Computed values

r²SCAN predicts that Si_Zr-Al_Zr in baddeleyite (O2Zr) (charge state -1, C1 symmetry) has an average distance between the defect Si and its 4 neighbouring O atoms in a supercell of 72 lattice sites sampled at a single k-point of 1.656 Å, an average distance between the defect Al and its 2 neighbouring O atoms in a supercell of 72 lattice sites sampled at a single k-point of 1.889 Å and a total spin magnetic moment of 0 Bohr magnetons.